formula	symmetry	theory	remark	net magnetization [μ_B/atom]
CsAlCl3	R-3m, no. 166	r2SCAN	-	0.0
Al2Ge3N4	P1, no. 1	r2SCAN	-	0.0
Ni2Mo2Cl11	P-1, no. 2	r2SCAN+U+rVV10	-	0.1
PdInF5	C2, no. 5	r2SCAN	-	0.0
Mg2HfAs	P4/nmm, no. 129	r2SCAN+rVV10	-	0.0
La2WO5(O2)	Pnma, no. 62	r2SCAN+rVV10	-	0.0
Fe4O7	C2/c, no. 15	r2SCAN+U	-	0.0
La6BiO12	R-3, no. 148	r2SCAN	-	0.1
Ti3C	P3m1, no. 156	r2SCAN	-	0.0
Co2NbMoS6	P-3m1, no. 164	r2SCAN+rVV10	the magnetic order is undecided	0.0
GeIr2O5	P-1	r2SCAN	-	0.0
Cu2V2O7 (copper divanadate)	Fdd2, no. 43	r2SCANh	-	0.0